Calculations on Ru(C6H6) + SiH2Cl2 → RuH(SiHCl2)(C6H6) (gas phase, oxidative addition) with CCSD(T)//ωB97X-D3(BJ) (ωB97X-V for some structures) (remark: the same calculation in ωB97M-V missed its lab check on transition metals' reaction enthalpies) yield an enthalpy change of the reaction at 298 K of -263.0 kJ/mol. Calculations on the gas-phase reaction Al(CH3CH(CH2)CH3)2(CH3O) → Al(CH3CH(CH2)CH3)(CH3O)(CH3) + CH3CHCH2 with PBE0-D3(BJ) (remark: the same calculation in ωB97M-V missed its lab check) yield a reaction enthalpy ΔrH at T = 298 K of 87.5 kJ/mol and a ΔrS(298 K, 1 bar) of 191 J/(mol K). With r²SCAN-D4//PBE0-D3(BJ), we obtain for the gas-phase reaction TeH(OEt) → Te + EtOH (remark: not checked against measurements; spin-orbit coupling is treated only roughly) a reaction enthalpy ΔHr at T = 298 K of 49.4 kJ/mol. With PW6B95-D3(BJ)//ωB97X-D3(BJ), we obtain for the gas-phase silylation IrCl3 + Si2H6 → Ir(SiH3)Cl2 + SiH3Cl (remark: not checked against measurements; strong spin-orbit coupling is left out) an enthalpy change of the reaction at 298 K of -173.5 kJ/mol. With ωB97M-V//PBE0-D3(BJ), we obtain for the gas-phase reaction SiF(CH3)3 → Si(CH2)(CH3)2 + HF (remark: not checked against measurements) a reaction enthalpy ΔrH at T = 298 K of 366.4 kJ/mol. Calculations on the gas-phase reaction AsEt3 + H2O → AsEt2(OH) + C2H6 with CCSD(T)//PBE0-D3(BJ) (remark: not checked against measurements) yield a reaction enthalpy ΔHr at T = 298 K of -17.7 kJ/mol. Calculations on the gas-phase reaction OCHNCO → NCHO + CO with PBE0-D3(BJ) (remark: not checked against measurements) yield a reaction enthalpy ΔrH at T = 298 K of 379.8 kJ/mol and a ΔrS(298 K, 1 bar) of 159 J/(mol K). With ωB97M(2)//PBE0-D3(BJ), we obtain for the gas-phase reaction IrCl3 + SiH4 → IrHCl2 + SiH3Cl (remark: not checked against measurements) a reaction enthalpy ΔHr at T = 298 K of -99.5 kJ/mol. With ωB97M(2)//PBE0-D3(BJ), we obtain for the gas-phase reaction Ca(OMe)2 → CaH(OMe) + HCHO (remark: not checked against measurements) a reaction enthalpy ΔHr at T = 298 K of 244.9 kJ/mol. With PBE0-D3(BJ)//ωB97X-D3(BJ), we obtain for the gas-phase oxidative addition Ir(C2H4)(acac) + Si2H6 → Ir(C2H4)(SiH3)2(acac) (acac: acetylacetonate) (remark: the same calculation in ωB97M-V missed its lab check on transition metals' reaction enthalpies; the bond is only partly broken in the product) an enthalpy change of the reaction at 298 K of -276.1 kJ/mol. Calculations on the gas-phase reaction SiH2(NEt2)2 + NH3 → SiH2(NH2)(NEt2) + HNEt2 with PBE0-D3(BJ) (remark: not checked against measurements) yield a reaction enthalpy ΔHr at T = 298 K of 2.2 kJ/mol and an entropy change of the reaction at 298 K and 1 bar of 35 J/(mol K). Calculations on the ligand-exchange pathway from CrO2Cl2 + Zn(C2H5)2 to CrO2(C2H5)Cl + Zn(C2H5)Cl in the gas phase with PW6B95-D3(BJ)//ωB97X-D3(BJ) (remark: not checked against measurements; a species has a lower, rearranged form) yield an enthalpy change of the reaction at 298 K of -102.3 kJ/mol. With r²SCAN-D4//ωB97X-D3(BJ), we obtain for the gas-phase ligand exchange MoOCl4 + Si2H6 → MoH(O)Cl3 + SiH3SiH2Cl (remark: not checked against measurements) an enthalpy change of the reaction at 298 K of -17.4 kJ/mol. Calculations on the gas-phase reaction Si(CH3)3(OCH3) + cyclo[NHSiH2NHSiH2] → Si(CH3)3(cyclo[NSiH2NHSiH2]) + CH3OH (second reactant: a molecular model of a silazane ring of two Si; surface modeled: silicon nitride) with CCSD(T)//ωB97X-D3(BJ) (remark: not checked against measurements; a structure keeps a stray imaginary mode) yield an enthalpy change of the reaction at 298 K of 21.1 kJ/mol. Calculations on the gas-phase reaction Al(CH3CH(CH2)CH3)2(N(CH3)2) → Al(CH3CH(CH2)CH3)(N(CH3)2) + CH3CH(CH2)CH3 with rev-vdW-DF2//PBE0-D3(BJ) (remark: not checked against measurements) yield a reaction enthalpy ΔrH at T = 298 K of 307.7 kJ/mol. Calculations on the gas-phase reaction WO2HBr → WO2 + HBr with ωB97M(2)//PBE0-D3(BJ) (remark: not checked against measurements) yield a reaction enthalpy ΔHr at T = 298 K of 379.3 kJ/mol. Calculations on the gas-phase reaction AlCl2(OEt) → AlHCl2 + MeCHO with ωB97M(2)//PBE0-D3(BJ) (remark: not checked against measurements) yield a reaction enthalpy ΔHr at T = 298 K of 187.7 kJ/mol. Calculations on the gas-phase proton-transfer reaction BBr3 + HCl → BBr2Cl + HBr with PBE0-D3(BJ)//ωB97X-D3(BJ) yield an enthalpy change of the reaction at 298 K of -10.3 kJ/mol. Calculations on the gas-phase reaction CH2CCO → CH2C + CO with ωB97M(2)//PBE0-D3(BJ) (remark: not checked against measurements) yield a reaction enthalpy ΔrH at T = 298 K of 167.0 kJ/mol. With ωB97M-V//ωB97X-D3(BJ), we obtain for Ru(CO)4 + CH3CH2I → Ru(C2H5)I(CO)4 (gas phase, oxidative addition) (remark: this method missed its lab check on transition metals' reaction enthalpies) an enthalpy change of the reaction at 298 K of -165.1 kJ/mol, a ΔG_rxn (100 °C, 1 bar) of -98.2 kJ/mol, a ΔG_rxn (200 °C, 1 bar) of -79.8 kJ/mol, a ΔG_rxn (300 °C, 1 bar) of -61.5 kJ/mol and a ΔG_rxn (400 °C, 1 bar) of -43.3 kJ/mol. Calculations on the gas-phase silylation reaction SiH2I2 + Si2H6 → SiH3SiHI2 + SiH4 with ωB97M-V//ωB97X-D3(BJ) (remark: not checked against measurements) yield an enthalpy change of the reaction at 298 K of -9.0 kJ/mol, a ΔG_rxn (100 °C, 1 bar) of -6.2 kJ/mol, a ΔG_rxn (200 °C, 1 bar) of -5.0 kJ/mol, a ΔG_rxn (300 °C, 1 bar) of -3.6 kJ/mol and a ΔG_rxn (400 °C, 1 bar) of -2.1 kJ/mol. Calculations on the gas-phase reaction CH3C(CH2)NCH2 → CH2CNCH2 + CH3 with r²SCAN-D4//PBE0-D3(BJ) (remark: not checked against measurements) yield a reaction enthalpy ΔrH at T = 298 K of 315.2 kJ/mol. Calculations on the gas-phase reaction AlCl2F → AlClF + Cl with PBE0-D3(BJ) (remark: not checked against measurements) yield a reaction enthalpy ΔrH at T = 298 K of 470.5 kJ/mol and a ΔrS(298 K, 1 bar) of 138 J/(mol K). Calculations on the gas-phase reaction RuI3 → RuI2 + I with RPBE//PBE0-D3(BJ) (remark: not checked against measurements; spin-orbit coupling is treated only roughly) yield a reaction enthalpy ΔrH at T = 298 K of 173.2 kJ/mol. Calculations on CuCl + SiH2Cl2 → CuH(SiHCl2)Cl (gas phase, oxidative addition) with r²SCAN-D4//ωB97X-D3(BJ) (remark: the same calculation in ωB97M-V missed its lab check on transition metals' reaction enthalpies; a species has a lower, rearranged form; the path may end in a higher isomer of the product; a species is a high-lying triplet, not what would really form) yield an enthalpy change of the reaction at 298 K of 126.4 kJ/mol. Calculations on the gas-phase reaction CoF2 + H2 → CoHF + HF with r²SCAN-D4//PBE0-D3(BJ) (remark: not checked against measurements; the program warned about an electronic state) yield a reaction enthalpy ΔHr at T = 298 K of 114.3 kJ/mol. With CCSD(T)//ωB97X-D3(BJ), we obtain for the ligand-exchange pathway from Ir(CH2CHCH2)(CO)3 + Si2H6 to IrH(CO)3 + CH2CHCH2SiH2SiH3 in the gas phase (remark: not checked against measurements) an enthalpy change of the reaction at 298 K of 25.1 kJ/mol. With PBE0-D3(BJ), we obtain for the gas-phase reaction B(iBu)Cl2 → BHCl2 + Me2C=CH2 (remark: not checked against measurements) a reaction enthalpy ΔHr at T = 298 K of 135.0 kJ/mol and an entropy change of the reaction at 298 K and 1 bar of 162 J/(mol K). Calculations on the gas-phase reaction NH3 + Si(OH)3(Si(OH)3) → SiH(OH)3 + Si(OH)3(NH2) (second reactant: a molecular model of an oxygen vacancy, which is an Si-Si bond; surface modeled: silica) with ωB97M-V//ωB97X-D3(BJ) (remark: not checked against measurements) yield an enthalpy change of the reaction at 298 K of -95.9 kJ/mol, a ΔG_rxn (100 °C, 1 bar) of -109.6 kJ/mol, a ΔG_rxn (200 °C, 1 bar) of -114.1 kJ/mol, a ΔG_rxn (300 °C, 1 bar) of -118.6 kJ/mol and a ΔG_rxn (400 °C, 1 bar) of -123.3 kJ/mol. Calculations on the gas-phase reaction AlH2Ph → AlH + C6H6 with r²SCAN-D4//PBE0-D3(BJ) (remark: not checked against measurements) yield a reaction enthalpy ΔHr at T = 298 K of 141.9 kJ/mol. Calculations on the gas-phase reaction Ru(MeCp)2 → Ru(MeCp) + MeCp with CCSD(T)//PBE0-D3(BJ) (remark: not checked against measurements) yield a reaction enthalpy ΔrH at T = 298 K of 604.4 kJ/mol. Calculations on the gas-phase reaction Ti(tBu)(NMe2)3 → TiH(NMe2)3 + Me2C=CH2 with ωB97M(2)//PBE0-D3(BJ) (remark: not checked against measurements) yield a reaction enthalpy ΔHr at T = 298 K of 93.1 kJ/mol.